With PBEsol, we obtain for Al2ScGaN4 (R3m) an average volume per atom of 9.3 Å^3/atom.